Computed values

We ran r2SCAN+U on F₁₃Fe₄ (Cm) and found that its enthalpy of formation is -2.43 eV per atom. When LiCrVF6 (P312) is calculated with r2SCAN+U, the enthalpy of formation is -3.04 eV per atom. When Ge₅Sb₂Te₅ (P3m1) is calculated with r2SCAN+D4, the enthalpy of formation is 0.02 eV per atom. We ran DFT (PBE) on CaLiPb (P-6m2) and found that its enthalpy of formation is -0.48 eV per atom. We ran rev-vdW-DF2 on Cl₂NP (Ama2) and found that its enthalpy of formation is -0.64 eV per atom. As measured, P3N3Cl6 (Pnma) has a formation enthalpy of -194.1 kcal/mol (relative to white phosphorus). When O₅V₂ (I2₁3) is calculated with r2SCAN meta-GGA, the enthalpy of formation is -2.40 eV per atom. As measured, O5V2 (Pmmn) has a formation enthalpy of -1558 kJ/mol (298 K). When Eu₂F₂P (P-3m1) is calculated with r2SCAN meta-GGA, the enthalpy of formation is -2.98 eV per atom. We ran r2SCAN meta-GGA on LiAgIn2Te4 (P2221) and found that its enthalpy of formation is -0.58 eV per atom. We ran r2SCAN meta-GGA on LaMoN3 (Pbcm) and found that its enthalpy of formation is -1.03 eV per atom. When CuP₃Rb₂S₉ (P-1) is calculated with HSEsol, the enthalpy of formation is -0.64 eV per atom. We ran r2SCAN+U on CoO₂ (Pa-3) and found that its enthalpy of formation is -0.82 eV per atom. When ClI₃Pt (Cc) is calculated with r2SCAN+rVV10, the enthalpy of formation is -0.24 eV per atom.